Formula  Symmetry  Theory  Sommerfeld coefficient γ in r2SCAN [mJ/(mol K²)]
La3Au8Al3  Immm  r²SCAN with the coupling to phonons  24.00